Simulation summary

Q: What does EAM (force field) give for rhombohedral Fe2CoNi (space group R-3m, rhombohedral)?
A: The incompressibility is 148 GPa.

Task: estimate the PET-OMAD-S (machine-learned potential) result for trigonal CdBe3S2Se2 (space group P3m1, trigonal).
Answer: incompressibility 72 GPa